{"compound": "TiPtSi", "space_group": "F-43m", "method": "DFT-PBEsol", "atomic volume [Å^3/atom]": 16.6}
{"compound": "hexagonal promethium(III) oxide", "method": "hybrid DFT (HSE06)", "remark": "4f levels left out", "computed Eg (direct) [eV]": 5.80}
{"compound": "C14 zirconium dialuminide", "space_group": "No. 194", "method": "DFT (r2SCAN)", "spin polarization of the current (negative for minority spin) [%]": 0.00, "minimum directional plasma frequency [eV]": 1.86, "largest principal value of the plasma frequency tensor [eV]": 2.19, "resistivity–mean free path product [10⁻¹⁶ Ω m²]": 41.0, "best-axis ρλ product [10⁻¹⁶ Ω m²]": 37.0, "resistivity–mean free path product along the least favorable axis [10⁻¹⁶ Ω m²]": 43.4}
{"compound": "CsSc₄Ir₁₂Zn₂Sn₂", "space_group": "No. 123", "method": "DFT (r2SCAN)", "volumetric mass density [g cm⁻³]": 13.04, "formation energy with respect to competing phases [meV atom⁻¹]": 78, "cohesive energy Ec [eV atom⁻¹]": 5.86, "total DOS at the Fermi energy [per eV per atom]": 0.61}